{"formula": "B3C5CeU3", "sg": "Pmm2", "xc": "DFT-HSE06", "remark": "doubtful: it includes the strain energy of another functional's geometry", "formation energy [eV/atom]": -0.47}
{"formula": "Pt-Ni-Cu compound PtNiCu3", "sg": "Imm2", "case": "(010)-oriented surface, 7.0 Å thick layer", "xc": "DFT (LDA)", "vacuum work function [eV]": 5.21}